DFT results

Compound  Symmetry  Case  Theory  Remark  Density of states at the Fermi level [states/(eV atom)]
Ta2N  P-3m1  fluorine atoms randomly occupying nitrogen lattice sites, 12.1 per 100 lattice sites, or 36% of the N sites  r²SCAN on PBEsol geometries  the lattice partly rebuilt itself on relaxing; a cell changed shape, which a film might not allow  0.45
NbSi2  P6222  substrate-free layer, 0.43 nm thick, parallel to the (10-11) plane, 11 atomic layers, both faces Si-terminated and cut 0.67 Å above the next Si layer  r²SCAN  the relaxation wasn't fully converged; magnetic here, unlike the bulk, perhaps spuriously; functionals differ widely on its moments  0.307